Pt2Ga3 (P-3m1)
functional: r²SCAN + Boltzmann transport with electron-phonon scattering
remark: this method missed its lab check
phonon-limited resistivity at 295 K (along a): 18.5 μΩ cm
phonon-limited resistivity at 295 K (along c): 41.3 μΩ cm
phonon-limited resistivity at 295 K (from the conductivity's mean over directions): 22.7 μΩ cm
electron mean free path at 295 K, as ρλ over the phonon-limited resistivity: 6.78 nm

bare (100)-oriented silicon surface with asymmetric dimers in a primitive (2×2) pattern, C atom (bonded to 3 H and C; one of 3 alike) of intact adsorbed tBuNH2, coverage 0.85 per nm²
functional: HSE06 ΔSCF on r²SCAN+rVV10 geometries
core-level C 1s binding energy (from the vacuum level of the adsorbate-free surface, calibrated to one measured line): 290.23 eV

H-decorated O vacancy near the interface of amorphous HfO<sub>2</sub> on amorphous InGa<sub>3</sub>Zn<sub>2</sub>O<sub>8</sub>, 2.5 Å into the amorphous InGa3Zn2O8 from interface 1
functional: HSE06 hybrid DFT
remark: one site in one model; the passivant doesn't stay bonded at the defect; not checked against measurements
binding energy (positive if bound) relative to a free H atom (charge +1 before and after): 3.09 eV

aqueous cleavage of the Zn-O bond of Zn(OH)(H2O)2-OGa(OH)2(H2O) (a cluster model of an oxide of In, Ga, Zn or Sn, such as IGZO or ITO) by H2O2 (keeping its O-O bond), 3 further explicit waters, etchant at 1 mol/L, a path on which the metal first binds the new group
functional: PBE0-D3(BJ)/SMD//B3LYP-D4
remark: this method missed its lab check; includes the metal's uptake of water; the metal may hold too few waters; forms with a further bridge, which can be much lower, were left out
Gibbs energy of the reactant complex relative to the separated reactants (25 °C): -7.6 kJ/mol
Gibbs energy of the first transition state relative to the separated reactants (Zn-O forms and 2 H transfers, 25 °C): 7.1 kJ/mol
Gibbs energy of the intermediate relative to the separated reactants (with the bond whole and a new group other than water on the metal, 25 °C): -1.2 kJ/mol
Gibbs energy of the second transition state relative to the separated reactants (Zn-O breaks, 25 °C): 9.5 kJ/mol
Gibbs energy of the product complex relative to the separated reactants (25 °C): 6.2 kJ/mol

bare TiSi<sub>2</sub> (C54) (001), reaction C4H7O* → C3H7* + CO* at a full inhibitor layer of butanal (bound by butanal → C4H7O* + H*; 3.8 per nm²), 1.57 nm² cell
functional: transition-state theory on optB88-vdW//r²SCAN+rVV10
remark: r2SCAN+rVV10 missed its lab check on layers' densities and losses; the slab has a lower form
Arrhenius activation energy of the forward reaction (250 °C): 1.42 eV
log10 of the rate constant of the forward reaction in s⁻¹ (250 °C): -0.2
log10 of the forward rate per site in s⁻¹, ignoring the reverse reaction (250 °C): -0.2

Si-doped polar orthorhombic Hf<sub>0.5</sub>Zr<sub>0.5</sub>O<sub>2</sub> (Pca2₁) with Si on 6.25% of cation sites, (111) film at 0% biaxial strain, one quasi-random Hf15Zr15Si2O64 cell, uniform polarization reversal with the polar and spacer layers swapping roles
functional: HSE06 on r²SCAN+rVV10 geometries
remark: another path to the same state is lower
calculated band gap (at the transition state): 6.12 eV

free-standing 1T-SnSe<sub>2</sub> monolayer with an Sn interstitial inside the layer
functional: r²SCAN+rVV10
remark: depends on the cell's size; a carrier spreads over the cell; the same atoms are lower as another defect; not checked against measurements
formation energy when neutral (from α-Sn): 0.99 eV
formation energy when neutral (Sn-rich): 0.99 eV
formation energy when neutral (Se-rich): 2.10 eV

Sb adatom on free-standing 1L 1H-MoSe<sub>2</sub> with a V_Mo + 3V_Se defect complex of adjacent sites, cut from the upper face, where it lands from above, in a periodic sheet of 77 atoms
functional: r²SCAN+rVV10
highest filled level relative to the vacuum (on the atom's side): -5.24 eV
lowest empty level relative to the vacuum (on the atom's side): -4.74 eV